SiO2/4H-SiC (polar faces), Si atom (bonded to 1 N at 1.78 Å and 3 C at 1.91 to 1.94 Å; bonded to the added N; 1.3 Å into the 4H-SiC from the interface at the C face (000-1) of 4H-SiC) at a C dangling bond (backed by three Si) with N in place of the C (charge 0; 0.9 Å into the 4H-SiC from the interface at the C face (000-1) of 4H-SiC) in a stack by r2SCAN ΔSCF on HSE06 geometries (remark: atoms' shifts narrowly missed their lab check; one small model of the interface; the frozen core made Si's shifts 12% too large in test molecules) -> Si 2p binding energy shift with respect to the same atom without the defect 0.46 eV
model 2 of the SiO2/Si(111) interface, Si atom (bonded to 3 Si at 2.37 to 2.38 Å; 0.0 Å from the defect's centre; 1.2 Å into the Si from the interface) at a Si dangling bond (backed by three Si, a centre of the Pb family) (charge -1; 1.2 Å into the Si from the interface) in a stack by PBEsol ΔSCF on HSE06 geometries (remark: atoms' shifts narrowly missed their lab check; one small model of the interface; the frozen core made Si's shifts 12% too large in test molecules) -> Si 2p binding energy shift with respect to the average in the interior of defect-free silicon -1.23 eV, silicon 2p chemical shift excluding final-state screening, referred to the average photoemission line inside the Si without the defect -1.23 eV, final-state component of the Si 2p CLS (vs. defect-free Si interior average) 0.00 eV
a-Hf0.5Zr0.5O2 on a-SiO2, Si atom (bonded to 4 O at 1.57 to 1.73 Å; 2.1 Å from the defect's centre; 1.6 Å into the amorphous SiO2 from the interface) at an O vacancy (charge +2; 3.1 Å into the amorphous SiO2 from the interface) in a stack by r2SCAN ΔSCF on HSE06 geometries (remark: atoms' shifts narrowly missed their lab check; one small model of the interface; includes a wider rearrangement of the stack; the frozen core made Si's shifts 12% too large in test molecules) -> Si 2p binding energy shift with respect to the same atom without the defect 0.39 eV